LuHI2 in #160, temperature: 300, carriers: holes, doping: 19; phonons at Γ and the response to a field (r²SCAN+D4); static permittivity, as AMSET was given it: 8.0; polar phonon's effective energy: 27 meV
BaSrZn2O4 in Amm2; TASK; calculated excess of the least direct gap over the band gap in TASK: 0.00 eV
vanadium oxydibromide in #71; r²SCAN+rVV10; volume: 21 Å³ per atom
SnPtBa2 in #38; r2SCAN meta-GGA; calculated band gap: 0.0 eV